Simulation summary

1. NiAs-type scandium monotelluride, ion: Sc, by: vacancy, directions: 1: a learned potential (on structures that it relaxed and DFT didn't) activation energy for Sc vacancy hopping (machine-learned force field) 1.59 eV